Calculated properties

Cd3HgSe5TeZn2 in Cm, monoclinic | PBEsol+D3(BJ) (remark: doubtful: it includes the strain energy of another functional's geometry) | energy of mixing from Cd3HgZn2Te6 and Cd3HgZn2Se6 in the Cm structure: 6.917 meV/atom
Cd3HgSe3Te3Zn2 in Cm, monoclinic | LDA | energy of mixing from Cd3HgZn2Te6 and Cd3HgZn2Se6 in the Cm structure: 11.54 meV/atom